| Compound | System | Method | Remark | Activation barrier relative to the adsorbed reactant [eV] |
|---|---|---|---|---|
| SiH2CH3–H bond-breaking step SiH3CH3* → SiH2CH3* + H* on Si-terminated CoSi2(111) with 3.4 acac nm⁻² preadsorbed | 1.49 nm² cell, acac: acetylacetonate | RPBE//rev-vdW-DF2 | the surface itself rearranges; the layer has a lower arrangement that the search missed; the reactant is unbound in this method, so this means little | 2.21 |
| reaction Rh(C2H4)2(Cp)* → Rh(C2H4)(Cp)* + C2H4* on Rh(211) precovered with 1.7 (Cp) per nm² | supercell area of 1.78 nm² | r²SCAN+rVV10//rev-vdW-DF2 | the same calculation in rev-vdW-DF2 missed its lab check on clean surfaces' barriers; the layer rearranges into a higher form than its reference, and a lower one may exist; an adsorbate's ring lies on the surface, and has nearly left its metal; an adsorbed state may be short-lived; the search may have missed a lower arrangement of the layer; the slab's lower magnetic state isn't used | 0.01 |
| reaction Ru(PhEt)(chd)* → Ru(cyclo[CH2CHCHCHCHCH])(PhEt)* + H* on Ru(10-15) precovered with 5.9 NH per nm² | 1.69 nm² cell, PhEt: ethylbenzene, chd: 1,3-cyclohexadiene | RPBE//rev-vdW-DF2 | a bond is so stretched that an adsorbate may be little more than its pieces; the layer rearranges into a higher form than its reference, and a lower one may exist; an adsorbate's ring lies on the surface, and has nearly left its metal; it may split as it lands; the barrier may be far too high, as the path may not begin at the reactant's lowest pose; the search may have missed a lower arrangement of the layer; the barrier may be too low, as DFT didn't follow the whole path; the reactant is unbound in this method, so this means little | 0.83 |
| surface reaction CF3C(O)CC(CF3)O* → CF2C(O)CC(CF3)O* + F* over η2-CuAl(001) (Al/Cu termination, b < c < a setting) | - | rev-vdW-DF2 | this method missed its lab check | 0.20 |